Computed values

[r2SCAN+rVV10] Ga₂EuTe₄ (Cccm, no. 66): C44 = 11.2 GPa, C55 = 19.7 GPa, C66 = 23.8 GPa
[r2SCAN+rVV10] Mg(H₂PO₄)₂·2H₂O (P2₁/c, no. 14): C46 = -3.3 GPa
[r2SCAN] ZnMn₈Zr₃ (P3m1, no. 156): C11 = 169 GPa, C12 = 31.2 GPa, C13 = 28.8 GPa, C33 = 181 GPa, C44 = 46.0 GPa, C14 = 2.5 GPa
[r2SCAN] SnAg₄ (I4/m, no. 87): C11 = 117 GPa, C12 = 78.9 GPa, C13 = 81.7 GPa, C33 = 112 GPa, C44 = 34.7 GPa, C66 = 29.5 GPa
[r2SCAN] AuPd₂Ba₅ (I4/mcm, no. 140): C11 = 39.9 GPa, C12 = 18.5 GPa, C13 = 16.6 GPa, C33 = 35.1 GPa, C44 = 5.0 GPa, C66 = 11.1 GPa
[r2SCAN] AlCr₂V₆ (C2/m, no. 12): C44 = 69.6 GPa, C55 = 68.8 GPa, C66 = 66.5 GPa, C15 = -7.9 GPa, C25 = 8.8 GPa, C35 = 15.9 GPa
[r2SCAN] Ni₂Mg₂Ge₃ (C2/m, no. 12): C46 = 1.8 GPa
[r2SCAN+rVV10] chalcopyrite SnZnAs₂: C11 = 95.4 GPa, C12 = 49.5 GPa, C13 = 49.0 GPa, C33 = 97.6 GPa, C44 = 47.1 GPa, C66 = 47.2 GPa
[r2SCAN] Rh2IrInB (P4/mmm): C11 = 410 GPa, C12 = 123 GPa, C13 = 130 GPa, C33 = 466 GPa, C44 = 84.9 GPa, C66 = 66.8 GPa
[r2SCAN] Ag₂GeO₃ (P2₁2₁2₁, no. 19): C44 = 21.6 GPa, C55 = 20.1 GPa, C66 = 23.7 GPa
[r2SCAN] Rh₄Ge₃Si (Pm, no. 6): C11 = 359 GPa, C12 = 138 GPa, C13 = 138 GPa, C22 = 168 GPa, C23 = 167 GPa, C33 = 293 GPa
[r2SCAN] Sn₄PdIrCa₂ (Amm2, no. 38): C11 = 100 GPa, C12 = 81.9 GPa, C13 = 40.1 GPa, C22 = 141 GPa, C23 = 42.2 GPa, C33 = 102 GPa
[r2SCAN] Pt₂YB₂C (I4/mmm, no. 139): C11 = 320 GPa, C12 = 187 GPa, C13 = 137 GPa, C33 = 386 GPa, C44 = 63.9 GPa, C66 = 165 GPa
[r2SCAN+rVV10] CuInZrTe2Se (Cmcm): C44 = 21.9 GPa, C55 = 24.9 GPa, C66 = 33.4 GPa
[r2SCAN+rVV10] IrSnTe₄ (C2/m, no. 12): C44 = 37.9 GPa, C55 = 28.9 GPa, C66 = 12.9 GPa, C15 = -19.7 GPa, C25 = 1.3 GPa, C35 = -23.0 GPa
[r2SCAN] Au₃RhHf₂ (P4mm, no. 99): C11 = 201 GPa, C12 = 189 GPa, C13 = 133 GPa, C33 = 309 GPa, C44 = 69.1 GPa, C66 = 119 GPa
[r2SCAN+rVV10] C₅H₃NOS (P2₁/c, no. 14): C44 = 6.1 GPa, C55 = 6.8 GPa, C66 = 1.7 GPa, C15 = 0.3 GPa, C25 = -0.8 GPa, C35 = -3.0 GPa
[r2SCAN+U] MnNaF₄ (P2₁/c, no. 14): C46 = -15.5 GPa
[r2SCAN] AlZnAg₄ (Cmmm, no. 65): C44 = 65.6 GPa, C55 = 5.8 GPa, C66 = 65.9 GPa
[r2SCAN] AuCoS₂ (P2/c, no. 13): C44 = 56.4 GPa, C55 = 32.6 GPa, C66 = 40.3 GPa, C15 = 18.9 GPa, C25 = 5.5 GPa, C35 = -10.1 GPa
[r2SCAN] AlCoV₆ (Pm3̄, no. 200): C11 = 353 GPa, C12 = 122 GPa, C44 = 79.8 GPa
[r2SCAN] ZrHf₃N₂ (C2/m, no. 12): C46 = -6.9 GPa
[r2SCAN] TiZrCa₂Si₂O₁₀ (P1̄, no. 2): C11 = 229 GPa, C12 = 87.3 GPa, C13 = 90.7 GPa, C22 = 250 GPa, C23 = 77.5 GPa, C33 = 202 GPa
[r2SCAN] In₃Sr₂Ge₂ (C2/m, no. 12): C46 = 2.3 GPa
[r2SCAN] ZnAl₂Se₄O₁₂ (Pc, no. 7): C44 = 44.7 GPa, C55 = 45.8 GPa, C66 = 38.1 GPa, C15 = 13.8 GPa, C25 = -1.9 GPa, C35 = -6.0 GPa
[r2SCAN] V₃Hf₂P₂ (C2/m, no. 12): C11 = 280 GPa, C12 = 119 GPa, C13 = 112 GPa, C22 = 300 GPa, C23 = 134 GPa, C33 = 301 GPa
[r2SCAN] SnGa₄Au₃Ba₂ (P4̄m2, no. 115): C11 = 98.8 GPa, C12 = 40.2 GPa, C13 = 53.2 GPa, C33 = 95.6 GPa, C44 = 29.2 GPa, C66 = 19.3 GPa
[r2SCAN+rVV10] CuSbSe₂ (Pm, no. 6): C11 = 33.6 GPa, C12 = 28.3 GPa, C13 = 21.5 GPa, C22 = 96.4 GPa, C23 = 30.4 GPa, C33 = 74.2 GPa
[r2SCAN] Sr3Ag4Ge2 (C2/m): C11 = 74.6 GPa, C12 = 35.3 GPa, C13 = 29.4 GPa, C22 = 99.4 GPa, C23 = 35.5 GPa, C33 = 78.7 GPa
[r2SCAN] ZrPt5 (Cmmm): C44 = 90.3 GPa, C55 = 117 GPa, C66 = 110 GPa
[r2SCAN] InAu₈Cu₂ (C2/m, no. 12): C46 = 7.3 GPa
[r2SCAN+rVV10] C₈H₁₂O₈Si (P4̄2₁c, no. 114): C11 = 16.0 GPa, C12 = 12.4 GPa, C13 = 5.7 GPa, C33 = 34.6 GPa, C44 = 5.2 GPa, C66 = 11.0 GPa